silicon (001)-2x1 passivated with chlorine except at the sites involved, reaction F* + H* → HF(g) (recombinative desorption) at the two atoms of one dimer (Si-F and Si-H), in-plane supercell area of 2.36 nm² | r2SCAN+rVV10 (remark: the saddle may be that of another motion) | change in the cell's outward dipole (at the transition state, from the surface before the step) 0.26 e Å | Hirshfeld charge of the reacting F atom (at the transition state) -0.08 e | Hirshfeld charge of the reacting H atom (at the transition state) 0.23 e
clean (10-10) surface of AlN, reaction SiH2Cl2(g) → SiH2Cl* + Cl* (dissociative adsorption; SiH2Cl goes to the N atom and Cl to the Al atom) at two bonded surface atoms (bare Al and bare N), in-plane supercell area of 1.23 nm² | r2SCAN+rVV10 (remark: the path is probably at a poor site) | change in the cell's outward dipole (with the products adsorbed, from the surface before the step) -0.25 e Å
germanium (100) surface in the 2×1 reconstruction with one bromine atom at each end of every dimer, etch step (*Ge)GeBr3 + HBr(g) → *GeH + GeBr4(g) (HBr breaking the last Ge-Ge back bond; once the site has reacted with 2 HBr), simulation cell of 1.28 nm² | r2SCAN+rVV10 (remark: includes the strain of a crowded layer; may include the relief of strain in an etched pit) | change in the cell's outward dipole (after the step, with any gaseous product gone, from the surface before the step) 0.01 e Å
clean InP(001)-2×4 with mixed dimers, reaction GeH4(g) → GeH3* + H* (dissociative adsorption; GeH3 goes to the In atom and H to the P atom) at the two atoms of one dimer (bare In and bare P), 2.77 nm² cell | r2SCAN+rVV10 | change in the cell's outward dipole (at the transition state, from the surface before the step) -0.19 e Å | change in the cell's outward dipole (with the products adsorbed, from the surface before the step) -0.22 e Å
α-cristobalite SiO2(101) with 4.9 single silanols per nm², reaction O-Si(OEt)3* + OH → O-Si(OEt)2(OCHMe)* + H2O (hydrogen abstraction by a radical; following O-H* + Si(OEt)4 → O-Si(OEt)3* + EtOH; the grafted Si is bonded to one O of the surface), 1.63 nm² cell | r2SCAN+rVV10 | change in the cell's outward dipole (after the step, with any gaseous product gone, from the surface before the step) 0.02 e Å
clean (11-20) surface of AlN, neutral Sb atom on N's site, in-plane supercell area of 1.07 nm² | r2SCAN+rVV10 (remark: includes a rearrangement of the surface) | change in the cell's outward dipole (with Sb in the top atomic layer, from the slab with Sb in the fifth atomic layer) -0.16 e Å | change in the cell's outward dipole (with Sb in the second atomic layer, from the slab with Sb in the fifth atomic layer) 0.03 e Å | change in the cell's outward dipole (with Sb in the third atomic layer, from the slab with Sb in the fifth atomic layer) -0.09 e Å | change in the cell's outward dipole (with Sb in the fourth atomic layer, from the slab with Sb in the fifth atomic layer) 0.02 e Å
β-Si3N4(0001) with 6.0 NH2 and 6.0 NH per nm², reaction N-H* + N-AlMe(OiPr)* → (N)2Al(OiPr)* + CH4 (later ligand exchange; following N-H* + AlMe2(OiPr) → N-AlMe(OiPr)* + CH4; the grafted Al is bonded to one N and two NH2 of the surface), 1.50 nm² cell | r2SCAN+rVV10 (remark: other bonds change too) | change in the cell's outward dipole (at the transition state, from the surface before the step) 0.03 e Å | highest occupied level of the slab (after the step, with any gaseous product gone, relative to vacuum) -4.45 eV | lowest unoccupied level of the slab (after the step, with any gaseous product gone, relative to vacuum) -0.75 eV | change in the cell's outward dipole (after the step, with any gaseous product gone, from the surface before the step) 0.11 e Å
hydroxylated monoclinic ZrO2(-111) with 2.3 terminal OH, 2.3 bridging OH and 2.3 H2O per nm², etch step *Zr + *OH + HF(g) + NH3(g) → *Zr-F + H2O(g) + NH3(g) (HF turning OH into H2O, with NH3 as the proton's relay), simulation cell of 1.33 nm² | r2SCAN+rVV10 | change in the cell's outward dipole (after the step, with any gaseous product gone, from the surface before the step) 0.02 e Å